Simulation summary

formula; space group; case; theory; result
monoclinic As2Se3; -; Ca_{As} center, on the 4e site with 3 Se neighbours at a mean 2.42 Å; HSE; "distance between Ca and its nearest neighbor Se in the +3 charge state 2.91 Å; magnitude of the Ca displacement from its lattice site for defect charge +3 1.49 Å; distance between Ca and its nearest neighbor Se in the +1 charge state 2.89 Å; magnitude of the Ca displacement from its lattice site for defect charge +1 1.23 Å; distance between Ca and its nearest neighbor Se in the -1 charge state 2.84 Å; magnitude of the Ca displacement from its lattice site for defect charge -1 0.65 Å"
MgZn7Se8; F-43m; Ca on Mg's site, an ordered alloy; r²SCAN; "distance between Ca and its nearest neighbor Se in the 0 charge state 2.75 Å; magnitude of the Ca displacement from its lattice site for defect charge 0 0.03 Å"